DFT results

Q: What does hybrid DFT (HSE06) give for Ca₃PBrCl₂ in P4/mmm, #123?
A: The ΔEf is -2.1 eV atom⁻¹.

Q: What does optB88-vdW give for a freestanding sheet of Pt₄S₃Se₅ in Cm, #8 (1 layer) (remark: doubtful: it includes the strain energy of another functional's geometry)?
A: The ΔEf is -0.3 eV atom⁻¹.

Q: What does DFT (PBEsol) give for HfV3In2C2 in P3m1?
A: The ΔEf is -0.5 eV atom⁻¹.

Task: estimate the PBEsol+D3(BJ) result for Ga₃AlP₃Sb in R3m, #160 (remark: doubtful: it includes the strain energy of another functional's geometry).
Answer: ΔEf -0.3 eV atom⁻¹

Q: What does hybrid DFT (HSE06) give for Ca2Pd2In3 in C2/m (remark: doubtful: it includes the strain energy of another functional's geometry)?
A: The ΔEf is -0.7 eV atom⁻¹.

Q: What does PET-MAD-S 1.6+D3(BJ) (machine-learned potential) give for K3InF4 in R3m?
A: The ΔEf is -2.7 eV atom⁻¹.

Task: estimate the PET-OMAD-S (machine-learned potential) result for Pd₂AgSn₈ in C2/m, #12.
Answer: ΔEf -0.2 eV atom⁻¹

Task: estimate the r²SCAN+D4+SOC result for a freestanding sheet of AlAsSiS in P3m1, #156 (1 layer).
Answer: ΔEf -0.6 eV atom⁻¹

Q: What does DFT-LDA give for Na2HfI6 in R-3 (remark: doubtful: it includes the strain energy of another functional's geometry)?
A: The ΔEf is -1.4 eV atom⁻¹.

Q: What does DFT (r2SCAN) give for HfZrCoNi in Amm2, #38?
A: The ΔEf is -0.4 eV atom⁻¹.

Task: estimate the LAK result for MgZnGe₃O₈ in Cm, #8 (remark: doubtful: it includes the strain energy of another functional's geometry).
Answer: ΔEf -2.0 eV atom⁻¹

Task: estimate the DFT (PBEsol) result for Ba₆ScAl₃O₁₂ in Amm2, #38.
Answer: ΔEf -2.9 eV atom⁻¹

Task: estimate the MS-B86bl result for Sn₄Se₄S in Cm, #8 (remark: doubtful: it includes the strain energy of another functional's geometry).
Answer: ΔEf -0.3 eV atom⁻¹

Task: estimate the vdW-DF2 result for Ca₂AuBi in Fm3̄m, #225 (remark: doubtful: it includes the strain energy of another functional's geometry).
Answer: ΔEf -0.9 eV atom⁻¹

Q: What does DFT (PBEsol) give for Hf4SbAs in Cmcm?
A: The ΔEf is -0.6 eV atom⁻¹.

Q: What does PET-OMAD-S (machine-learned potential) give for ScBiSe in P4/nmm, #129?
A: The ΔEf is -1.1 eV atom⁻¹.

Task: estimate the DFT (PBEsol) result for Ca₂NH in R3̄m, #166.
Answer: ΔEf -0.9 eV atom⁻¹

Task: estimate the hybrid DFT (HSE06) result for AgIn4 in I4/m (remark: doubtful: it includes the strain energy of another functional's geometry).
Answer: ΔEf 0.0 eV atom⁻¹

Task: estimate the MACE-MPA-0 (machine-learned potential) result for ScZr₂Co in Pnma, #62.
Answer: ΔEf -0.2 eV atom⁻¹

Q: What does DFT (r2SCAN) give for SrCaCo₄Ga₂B₂ in C2, #5?
A: The ΔEf is -0.1 eV atom⁻¹.

Task: estimate the SCAN+rVV10 result for Ti₃Pt₄Si₄ in Immm, #71.
Answer: ΔEf -1.0 eV atom⁻¹

Task: estimate the r²SCAN+D3(BJ) result for Y₆C₃BrCl₅ in Cm, #8.
Answer: ΔEf -1.9 eV atom⁻¹

Task: estimate the SevenNet-0 (machine-learned potential) result for Ru3Ir2NiAl2 in P4/mmm.
Answer: ΔEf -0.3 eV atom⁻¹

Q: What does DFT (r2SCAN) give for BeAg₂SiTe₄ in I4̄, #82?
A: The ΔEf is -0.2 eV atom⁻¹.